Simulation summary

When SrAgIn2Sn (space group I4mm) is calculated with DFT (PBEsol), the DOS near EF (about ±0.2 eV) is 0.236 states/eV per atom, the Voigt–Reuss–Hill shear modulus is 20.97 GPa, the Young's modulus (Voigt–Reuss–Hill average) is 55.35 GPa, the elastic stiffness constant C11 is 65.48 GPa, the elastic stiffness constant C12 is 47.95 GPa and the elastic stiffness constant C13 is 33.76 GPa.
We ran MS-PBEl on scandium indium selenide (Sc2InSe) (space group R-3m, #166) and found that its DOS near EF (about ±0.2 eV) is 0.526 states/eV per atom and its average vF is 4.158 10⁵ m/s.
When intermetallic Sr2Au (space group Pnnm, #58) (biaxial ε∥ = +2.4%, (010) plane) is calculated with DFT (LDA), the DOS near EF (about ±0.2 eV) is 0.574 states/eV per atom, the E(ε) − E(0) is 3.734 meV atom⁻¹ and the half-trace of the in-plane stress tensor (compression negative) is 0.643 GPa.
When rhombohedral nickel carbide (+2% uniaxial deformation along [11-20], cell otherwise fixed) is calculated with DFT (PBEsol), the DOS near EF (about ±0.2 eV) is 0.658 states/eV per atom, the E(ε) − E(0) is 3.548 meV atom⁻¹ and the axial stress under uniaxial loading (tensile positive) is 5.860 GPa.
When intermetallic Rh2PdZn3 (space group P4/mmm, #123) (biaxial ε∥ = +1%, (100) plane) is calculated with HSE12s, the DOS near EF (about ±0.2 eV) is 0.292 states/eV per atom, the E(ε) − E(0) is 1.920 meV atom⁻¹ and the half-trace of the in-plane stress tensor (compression negative) is 2.226 GPa.
We ran r²SCAN+SOC on InGa3P2Sb2 (space group P3m1, #156) (biaxial ε∥ = -1.5%, (0001) plane) and found that its DOS near EF (about ±0.2 eV) is 0.019 states/eV per atom, its E(ε) − E(0) is 5.395 meV atom⁻¹ and its half-trace of the in-plane stress tensor (compression negative) is -2.284 GPa.
We ran LAK on intermetallic LaIrZn (space group P-6m2, #187) and found that its DOS near EF (about ±0.2 eV) is 0.460 states/eV per atom.
We ran DFT (r2SCAN) on intermetallic PdCu2 (space group C2/m, #12) (P = 4 GPa) and found that its DOS near EF (about ±0.2 eV) is 0.306 states/eV per atom.
We ran LAK on Pt2PdGa (space group P4/mmm) and found that its DOS near EF (about ±0.2 eV) is 0.466 states/eV per atom and its average vF is 6.862 10⁵ m/s.
We ran SG4 on In3SbTe2 (IST) (space group Immm, #71) (P = 0.5 GPa) and found that its DOS near EF (about ±0.2 eV) is 0.283 states/eV per atom.
We ran TPSS on zirconium gallium antimonide (Zr2GaSb3) (space group P-4m2, #115) and found that its DOS near EF (about ±0.2 eV) is 0.369 states/eV per atom.
When intermetallic IrRhIn2 (space group Fm-3m, #225) is calculated with DFT (PBEsol), the DOS near EF (about ±0.2 eV) is 0.578 states/eV per atom, the average vF is 3.964 10⁵ m/s, the free-carrier plasma energy averaged over all directions is 4.831 eV and the product of resistivity and electron mean free path, averaged over directions is 13.62 10⁻¹⁶ Ω m².
We ran DFT (LDA) on CaCuAg (space group Imma) and found that its DOS near EF (about ±0.2 eV) is 0.611 states/eV per atom.
When Ti3AlC2N2 (space group P3m1, #156) is calculated with HISS+SOC, the DOS near EF (about ±0.2 eV) is 0.247 states/eV per atom.
When CaAgGeSi2 (space group I4mm, #107) is calculated with vdW-DF3-opt2, the DOS near EF (about ±0.2 eV) is 0.231 states/eV per atom.
We ran DFT (r2SCAN) on AgTeF6 (space group Fm-3m) and found that its DOS near EF (about ±0.2 eV) is 0.176 states/eV per atom.